{"compound": "TaNbC2", "space_group": "Cm", "method": "r²SCAN", "electronic density of states near the Fermi level (within about 0.4 eV) [states/eV per atom]": 0.311}